DFT results

According to RPBE, V on Ta's site in Ta (Im-3m) (remark: it's magnetic in only some functionals) has a V defect site moment along the supercell's total magnetic moment of 0.00 μ_B.